Simulation summary

the transition state in the aqueous cleavage of the Ga-O bond of Ga(OH)2(H2O)-OZn(OH)(H2O)2 (a cluster model of an oxide of In, Ga, Zn or Sn, such as IGZO or ITO) by H3PO4, 3 further explicit waters, etchant at 1 mol/L, direct path with no adduct; at this point: Ga-O forms, Ga-O breaks and H transfer by B3LYP-D4/C-PCM -> Ga(central)–O(leaving) bond length 2.036 Å, absolute value of the imaginary frequency 760 cm^-1, Ga···O distance for the bond being formed 2.100 Å, entering group–reaction centre–leaving group angle 80 degrees